DFT results

In3Ga3As2Bi4 (Pmm2) by TPSS => density of states N(E) averaged over approximately EF ± 0.4 eV 0.127 states/eV per atom
In4CuAg (P4/mmm) by HISS => density of states N(E) averaged over approximately EF ± 0.4 eV 0.297 states/eV per atom
Mo3TiS4Te4 (P3m1), +1% uniaxial deformation along [11-20] by HSE06+D3(BJ) => density of states N(E) averaged over approximately EF ± 0.4 eV 0.183 states/eV per atom, strain energy Es 0.752 meV atom⁻¹, σ_uniaxial (tensile > 0) 1.410 GPa
TiTa2Si3C6 (P3m1), [0001], [11-20] shear strain component = +3.6% by TM => density of states N(E) averaged over approximately EF ± 0.4 eV 0.306 states/eV per atom, strain energy Es 1.990 meV atom⁻¹, τ 1.406 GPa
HgCs2Br (Cmcm) by r2SCAN meta-GGA => density of states N(E) averaged over approximately EF ± 0.4 eV 0.434 states/eV per atom
WAsO4 (Amm2) by r2SCAN meta-GGA => density of states N(E) averaged over approximately EF ± 0.4 eV 0.380 states/eV per atom, maximum zone-centre vibrational frequency of the computational cell 966.2 1/cm
AgSb2F12 (silver(II) hexafluoroantimonate) (P-1) by HSE12s => density of states N(E) averaged over approximately EF ± 0.4 eV 0.178 states/eV per atom
Ag8TiHfMg2 (Immm) by DFT-LDA => density of states N(E) averaged over approximately EF ± 0.4 eV 0.445 states/eV per atom
PdHf2Te6 (R-3) by DFT-LDA => density of states N(E) averaged over approximately EF ± 0.4 eV 0.530 states/eV per atom
ZnV5 (Cmmm) by r2SCAN meta-GGA => density of states N(E) averaged over approximately EF ± 0.4 eV 1.054 states/eV per atom
Co10VNb (C2/m) by r2SCAN+rVV10 (remark: doubtful) => density of states N(E) averaged over approximately EF ± 0.4 eV 0.825 states/eV per atom, spin polarization near EF -55.98 %, largest local spin magnetic moment μ_spin 1.789 μB
SnGe (F-43m) by SCAN => density of states N(E) averaged over approximately EF ± 0.4 eV 0.052 states/eV per atom
PtSnHf2Se8 (P2/m), -1.2% uniaxial deformation along [100] by rVV10 => density of states N(E) averaged over approximately EF ± 0.4 eV 0.283 states/eV per atom, strain energy Es 0.792 meV atom⁻¹, σ_uniaxial (tensile > 0) -0.806 GPa
RuNb2Ta2 (I4/mmm) by HSE06 hybrid DFT => density of states N(E) averaged over approximately EF ± 0.4 eV 0.480 states/eV per atom
B2Al4N3As3 (P3m1) by optB88-vdW => density of states N(E) averaged over approximately EF ± 0.4 eV 0.189 states/eV per atom
Nb4S3Se5 (P3m1), +1.2% uniaxial deformation along [1-100] by r2SCAN+D3(BJ) => density of states N(E) averaged over approximately EF ± 0.4 eV 0.706 states/eV per atom, strain energy Es 1.380 meV atom⁻¹, σ_uniaxial (tensile > 0) 1.667 GPa
Zr2HfSc3P6 (C2/m) by r2SCAN meta-GGA => density of states N(E) averaged over approximately EF ± 0.4 eV 0.348 states/eV per atom, maximum zone-centre vibrational frequency of the computational cell 360.0 1/cm, mixing enthalpy with respect to R-3m ScHfP2 and R-3m ScZrP2 -0.25 meV atom⁻¹
Li2NaS9 (Imm2) by DFT (PBEsol) => density of states N(E) averaged over approximately EF ± 0.4 eV 0.223 states/eV per atom, maximum zone-centre vibrational frequency of the computational cell 547.9 1/cm
ZnCo2Zr2 (C2/m) by SOGGA => density of states N(E) averaged over approximately EF ± 0.4 eV 0.892 states/eV per atom
Ni3Ru2 (C2/m) by DFT (PBEsol) => density of states N(E) averaged over approximately EF ± 0.4 eV 1.497 states/eV per atom, spin polarization near EF -22.06 %, maximum zone-centre vibrational frequency of the computational cell 290.7 1/cm, largest local spin magnetic moment μ_spin 0.530 μB
PtPd3Si2 (I-42d) by DFT (PBEsol) => density of states N(E) averaged over approximately EF ± 0.4 eV 0.376 states/eV per atom, Hill shear modulus 56.07 GPa, E_VRH 153.3 GPa, maximum zone-centre vibrational frequency of the computational cell 406.0 1/cm, ν (Hill average) 0.367, vL (polycrystal) 5.064 km s⁻¹
GaIn2BSb3P (Pmm2) by optB88-vdW => density of states N(E) averaged over approximately EF ± 0.4 eV 0.080 states/eV per atom
CrRu (Pm-3m) by BEEF-vdW => density of states N(E) averaged over approximately EF ± 0.4 eV 1.452 states/eV per atom, spin polarization near EF 74.07 %, maximum zone-centre vibrational frequency of the computational cell 248.8 1/cm, largest local spin magnetic moment μ_spin 1.945 μB
AuSe (C2/m) by DFT-LDA (remark: doubtful: it relaxed to a cell whose proportions differ from the given one's by over 8%) => density of states N(E) averaged over approximately EF ± 0.4 eV 0.232 states/eV per atom
PdLuP (Amm2) by r2SCAN+SOC => density of states N(E) averaged over approximately EF ± 0.4 eV 0.332 states/eV per atom
pyrite-type NiS2 (Pa-3) by LAK => density of states N(E) averaged over approximately EF ± 0.4 eV 0.758 states/eV per atom
Hf5S2Se6Te2 (P3m1) by rVV10 => density of states N(E) averaged over approximately EF ± 0.4 eV 0.228 states/eV per atom, Hill shear modulus 21.56 GPa, E_VRH 53.48 GPa, elastic constant C11 102.0 GPa, elastic constant C12 21.11 GPa, elastic constant C13 12.32 GPa
B2 AuMg (Pm-3m) by HSE12 => density of states N(E) averaged over approximately EF ± 0.4 eV 0.220 states/eV per atom, maximum zone-centre vibrational frequency of the computational cell 252.9 1/cm
TiRu4O8 (C2/m) by rev-vdW-DF2 => density of states N(E) averaged over approximately EF ± 0.4 eV 0.578 states/eV per atom
Ti3C2As (P6_3/mmc) by vdW-DF3-opt1 => density of states N(E) averaged over approximately EF ± 0.4 eV 0.437 states/eV per atom
RbKIn2PbSn (Imm2) by HSE06 hybrid DFT (remark: doubtful) => density of states N(E) averaged over approximately EF ± 0.4 eV 0.207 states/eV per atom
B2 VRu (Pm-3m) by revTPSS => density of states N(E) averaged over approximately EF ± 0.4 eV 1.628 states/eV per atom